DFT results

r²SCAN+rVV10 gives the band of the O-C stretch of CH3 bonded to O (3 modes per cell) at the reacting site after the step O-H* + Si(nPr)(OMe)3 → O-Si(nPr)(OMe)2* + MeOH on amorphous SiO2 with 4.1 OH per nm² (1.5 nm² cell) (remark: such values missed their lab check in r2SCAN+rVV10; one small patch, and a learned potential made the glass; the product may have lower forms) a harmonic wavenumber of the band's lowest mode of 1079 cm-1, a harmonic wavenumber of the band's highest mode of 1105 cm-1, a harmonic wavenumber (as seen by a field normal to the surface) of 1100 cm-1 and a harmonic wavenumber (as seen by a field parallel to the surface) of 1092 cm-1.